Q: What does ωB97M-V//r²SCAN+rVV10 with a CCSD(T) cluster correction give for the reaction O-H* + AlEt3 → O-AlEt2* + C2H6 (first ligand exchange) on α-cristobalite SiO2(101) with 4.9 single silanols per nm² (1.63 nm² cell) (remark: not checked against measurements)?
A: The adsorption energy before reaction (negative if bound) is -1.35 eV, the reaction energy (from the separated reactants to the separated products) is -2.18 eV, the reaction energy (from the separated reactants to the adsorbed products, before desorption) is -2.54 eV and the desorption energy of the gaseous product is 0.36 eV.

Task: estimate the hybrid DFT (HSE06) result for interstitial O in amorphous In-Ga-Zn oxide (In:Ga:Zn = 1:4:1) (at a site where it rests at charge 0 as a peroxide ion, with O bonded to Ga at 1.92 Å, Ga at 1.95 Å, and O bonded to Zn at 2.07 Å, In at 2.25 Å, Fermi level at the conduction band minimum, against ½O2) (remark: a learned potential made the glass; not checked against measurements, and a related check on crystals missed; one site in one model).
Answer: formation energy (charge 0) 0.66 eV and formation energy (charge -2) -2.07 eV

Task: estimate the r²SCAN+rVV10 result for a free-standing (001) slab of polar orthorhombic (Pca21) ZrO2 with 6 cation layers (polar axis c, with 1 × (O replaced by NH) on each face per 27 Å² cell, faces named by its polarization as cut) (remark: not checked against measurements; the film left that phase as it relaxed, and what it became depends on the search).
Answer: mean bond length in cation layer 1 (counted from the polarization's positive face) 2.086 Å, mean bond length in cation layer 2 (counted from the polarization's positive face) 2.131 Å, mean bond length in cation layer 3 (counted from the polarization's positive face) 2.136 Å, mean bond length in cation layer 4 (counted from the polarization's positive face) 2.136 Å, mean bond length in cation layer 5 (counted from the polarization's positive face) 2.131 Å and mean bond length in cation layer 6 (counted from the polarization's positive face) 2.086 Å

Task: estimate the PBEsol ΔSCF on r²SCAN+rVV10 geometries result for a Ru atom (in C5H5Ru; bonded to 5 C, and to 3 Rh of the surface) of the adsorbed product of the step RuCp2 → Ru(C5H5)* + C5H5* on pristine Rh(111) (coverage 1.01 per nm²) (remark: its lab check passed, but had no case like this; its calibration, in a metal, may not carry over; the product may have lower forms; less sure for a transition metal in a compound).
Answer: core-level Ru 3d5/2 binding energy (from the Fermi level, calibrated to one measured line) 279.67 eV

Task: estimate the B2GP-PLYP-D3(BJ)//ωB97X-D3(BJ) result for the gas-phase dissociation GeCl2(NMe3) → GeCl(NMe3) + Cl (remark: not checked against measurements).
Answer: bond dissociation energy at 0 K 4.15 eV

Q: What does transition-state theory on optB88-vdW//r²SCAN+rVV10 give for methoxo(methyl)bis(methylcyclopentadienyl)hafnium adsorbed on clean TiN(100) surface (1.16 nm² cell) (remark: not checked against measurements)?
A: The Arrhenius activation energy of molecular desorption (250 °C) is 1.25 eV, the log10 of the rate constant of molecular desorption in s⁻¹ (150 °C) is 5.5, the log10 of the rate constant of molecular desorption in s⁻¹ (250 °C) is 8.4, the log10 of the rate constant of molecular desorption in s⁻¹ (350 °C) is 10.3 and the log10 of the rate constant of molecular desorption in s⁻¹ (450 °C) is 11.7.

Q: What does DFT (r2SCAN) give for diamond-structure Ge (Fd-3m) in which As replaces 0.463% of the atoms (N_As = 2.0×10²⁰ cm⁻³) (periodic array of neutral dopants, at the undoped r2SCAN lattice, no spin-orbit coupling, conduction band edge taken at L) (remark: not checked against measurements)?
A: The number of free electrons per dopant is 1.

Q: What does ωB97M-V/SMD//B3LYP-D4 give for the Ge–Si oxidation reaction between HO2⁻ and the GeHF2–SiH3 molecular cluster model of SiGe in aqueous solution (3 further explicit waters, etchant at 1 mol/L, multistep oxidation) (remark: this method missed its lab check; ωB97M-V's barriers for Ge and SiGe are far above those from measured etch rates)?
A: The gas-phase electronic part of the Gibbs energy barrier at 25 °C is 25.0 kJ/mol, the continuum solvation part of the Gibbs energy barrier at 25 °C is 32.8 kJ/mol, the zero-point part of the Gibbs energy barrier at 25 °C is -1.9 kJ/mol, the thermal enthalpy part of the Gibbs energy barrier at 25 °C is -2.2 kJ/mol and the entropic (-TΔS) part of the Gibbs energy barrier at 25 °C is 6.0 kJ/mol.

Task: estimate the DFT (r2SCAN) result for F interstitial in amorphous In-Ga-Zn-O (In:Ga:Zn = 5:1:3) (charge -1, as a fluoride ion, with F bonded to In at 2.16 Å, In at 2.16 Å, In at 2.40 Å) (remark: a learned potential made the glass).
Answer: highest harmonic wavenumber of the defect's atoms, with the host held 420 cm-1 and Bader charge of that F -0.79 e

Task: estimate the PBE0-D3(BJ)/SMD//B3LYP-D4 result for the aqueous cleavage of the Hf-O bond of Hf(OH)3-OY(OH)2(H2O) (a cluster model of doped or mixed HfO2) by HF (3 further explicit waters, etchant at 1 mol/L, a path on which the metal first binds the new group) (remark: this method missed its lab check; the metal has fewer neighbors than in many solids, so may react far more easily than its film; the metal may hold too few waters; ωB97M-V's barriers on metals are below measured ones; forms with a further bridge, which can be much lower, were left out).
Answer: Gibbs energy barrier at 25 °C (largest rise from the reactants or any minimum reached first) 54.4 kJ/mol and log10 of the Eyring rate per bond in s⁻¹ (25 °C, 1 mol/L of etchant) 3.3

Q: What does DFT (r2SCAN) give for an In atom (with a share of the trapped electrons; neighbours O at 2.28 and 2.30 Å; nearest metal Zn at 3.41 Å; 3.56 Å from the defect) at interstitial H (charge -1; as a hydroxyl; nearest metals Ga at 2.3 Å, In at 2.6 Å, Zn at 3.0 Å, Ga at 3.1 Å and In at 3.1 Å) in low-density amorphous InGaZnO4 (4.75 g/cm³) (remark: a learned potential made the glass; metals trap two of the electrons, and in HSE06 such forms are almost never as stable as charge +1)?
A: The gain of s electrons in the atom's sphere (relative to the same atom without the defect) is 0.43.

Task: estimate the r²SCAN+rVV10 result for wurtzite AlN alloyed with Zn and V at 16.7% and 8.33% of the cation sites, respectively (stress-free, one quasi-random Al36Zn8V4N48 cell, lowest unconstrained path found for polarization reversal in 48 formula units).
Answer: volume per cation site (at the transition state) 21.76 Å³, c/a ratio (at the transition state) 1.612 and theoretical band gap (at the transition state) 0.64 eV